Simulation summary

breakdown of CCHCCHCO already adsorbed on rhodium (111) into CHCCHC* and CO* was studied in rev-vdW-DF2, where its transition-state C–C bond length for the bond being broken equals 1.97 Å, its absolute value of the transition-state imaginary frequency, frozen slab equals 578 cm^-1, its net Bader charge of the adsorbate at the transition state equals -0.67 e and its zero-point energy contribution to the forward activation barrier equals -0.08 eV.
Within r²SCAN molecular dynamics, the recoil ejection of H from the surface of bare p(2×2) buckled-dimer (100) surface of silicon modified by adding 1.7 HF per square nanometer (H knocked outward at 0° to the surface normal, starting 0.07 Å below the highest atom, 1 H-Si bond to the substrate, 1.18 nm² supercell at 0 K) (remark: this method missed its lab check on differences between elements' cohesive energies) is found to have an E_th for recoil ejection of 3.58 eV and a minimum recoil energy for ejection over the removal energy at frozen geometry of 1.03.
The reaction N-H* + RuCp2 → N-Ru(C5H5)* + CpH (RuCp2 = bis(cyclopentadienyl)ruthenium) at a full inhibitor layer of acetylacetone (enol) (bound by Hacac + NH2* → C5H7O2* + NH3; 3.4 per nm²), less one molecule per cell, on amorphous Si3N4 surface with 4.3 NH2 nm⁻² and 4.3 NH nm⁻² (supercell area 1.16 nm², p_gas = 10 Pa) was studied in transition-state theory on rev-vdW-DF2//r²SCAN+rVV10 (remark: not checked against measurements; its edge-sharing tetrahedra may be unusually reactive; one patch of a glass that a learned potential made; the slab has a lower form; with estimated vibrations), where its log10(net TOF / s⁻¹) at 150 °C, without competing reactions equals -35.2, its log10(net TOF / s⁻¹) at 250 °C, without competing reactions equals -28.6 and its log10(net TOF / s⁻¹) at 350 °C, without competing reactions equals -24.1.
Within B2GP-PLYP-D3(BJ)//ωB97X-D3(BJ), the gas-phase bond fission of NH2Br yielding NHBr + H (remark: not checked against measurements) is found to have a 0 K bond dissociation energy of 3.89 eV.